Calculated properties

Hf4SiC2 [Cmcm, orthorhombic], isolated Fe solute atom by PBEsol -> solution energy of Fe on the Si site 0.53 eV, E_sol(Fe_Si) at the solubility limit 1.09 eV, Fe_Si defect relaxation volume ΔV_rel -2.3 Å^3